Computed values

[r²SCAN] magnesium iron indium nitride (Mg₃FeInN₄) (P1̄): volumetric mass density = 4.53 g cm⁻³, energy of cohesion = 4.03 eV per atom
[r²SCAN] copper cobalt selenide (CuCoSe₂) (R3m), spin polarisation off: volumetric mass density = 6.14 g cm⁻³, energy of cohesion = 3.52 eV per atom, density of states at the Fermi energy = 0.678 per eV per atom
[HSE06] calcium ruthenium oxide (Ca₇Ru₂O₁₂) (R32): E_form = -2.40 eV per atom
[r²SCAN] strontium indium ruthenium oxide (Sr₃InRuO₆) (R3̄c) (remark: the magnetic order is undecided): total magnetic moment per atom = 0.09 μ_B/atom
[r²SCAN] Co6GaGe (P-6m2), (0001) surface: surface energy σ = 1.39 J/m^2
[HSE06] CoAuO2 (R-3m): calculated direct gap E_g^dir = 2.43 eV
[r2SCAN+U] Mn₂BeTeF₄ (P4̄): total magnetic moment per atom = 0.00 μ_B/atom
[r²SCAN] lanthanum vanadium manganese boride (LaVMnB₆) (Imm2), (112) surface plane: surface energy σ = 2.29 J/m^2
[r²SCAN] Sn₂ClF₃ (P2₁3): K_0 = 21 GPa
[r2SCAN+rVV10] titanium platinum antimonide (TiPt₃Sb₅) (C2/m): volumetric mass density = 10.36 g cm⁻³, E_hull (compound itself excluded from the hull) = 190 meV/atom, energy of cohesion = 4.59 eV per atom, density of states at the Fermi energy = 0.36 per eV per atom
[a learned potential, on a structure that the potential relaxed and DFT didn't] Hf-Cu compound HfCu (P4/nmm): volume after relaxation with a machine-learning interatomic potential instead of DFT = 16.82 Å³/atom, MLIP formation energy (MLIP-relaxed structure, no DFT relaxation) = -0.144 eV per atom, energy relative to competing phases from a machine-learning potential, on a geometry optimized with the potential but not with DFT = -5 meV/atom
[PBEsol+DMFT at 600 K, paramagnetic] niobium technetium oxide (Nb₄Tc₂O₁₅) (C2/c), double counting: following, bands: pbesol, kelvin: 600: calculated paramagnetic-phase band gap from dynamical mean-field theory = 0.0 eV, DFT+DMFT mass enhancement factor = 1.39, electronic specific heat coefficient γ per formula unit from dynamical mean-field theory = 18.8 mJ/(mol K²), largest screened local moment along one axis from paramagnetic DMFT = 0.40 μB, largest instantaneous local magnetic moment along one axis from DMFT = 1.80 μB
[r2SCAN+U] nickel molybdenum oxide (Ni₃MoO₆) (C2/m): volumetric mass density = 5.50 g cm⁻³, E_hull (compound itself excluded from the hull) = 95 meV/atom
[PBEsol] Y-Mg-Co-Ir compound Y₄Mg₄Co₇Ir (Cmm2): K_0 = 81 GPa
[r2SCAN+rVV10] InCuXeBr₄ (R3c): calculated energy band gap = 1.69 eV
[r²SCAN] actinium manganese nitride (AcMnN₂) (I4̄2d): volumetric mass density = 8.60 g cm⁻³, E_hull (compound itself excluded from the hull) = 238 meV/atom, energy of cohesion = 4.89 eV per atom, density of states at the Fermi energy = 0.09 per eV per atom
[r²SCAN] Lu2Fe3Si4 (Cmcm): modulus of rigidity (G) = 67 GPa, Young's modulus E = 171 GPa
[r2SCAN+rVV10] BeGe₂P₂ (P2): volumetric mass density = 3.91 g cm⁻³, E_hull (compound itself excluded from the hull) = 35 meV/atom, energy of cohesion = 4.06 eV per atom
[r²SCAN] NbSc₃Ag₆SmKO₁₂ (P312) (remark: 4f levels left out): calculated energy band gap = 2.11 eV
[PBEsol] AlTiMo3N6 (P6322): volumetric mass density = 6.90 g cm⁻³, E_hull (compound itself excluded from the hull) = 26 meV/atom, density of states at the Fermi energy = 0.42 per eV per atom
[r²SCAN] cubic perovskite ZrPbO₃, (100) surface plane (remark: perhaps lowered by a distortion): surface energy σ = 1.00 J/m^2
[r²SCAN] Ho-Ru-In-Ga compound Ho₃Ru₃InGa₈ (Pm3̄m), (111) surface plane: surface energy σ = 1.56 J/m^2
[r2SCAN+rVV10] Lu2In3P5 (P21/c): volumetric mass density = 6.12 g cm⁻³, E_hull (compound itself excluded from the hull) = 71 meV/atom, energy of cohesion = 4.35 eV per atom, density of states at the Fermi energy = 0.10 per eV per atom
[HSE06] Sr₄Sb₂O₉ (P2₁/c): calculated direct gap E_g^dir = 3.37 eV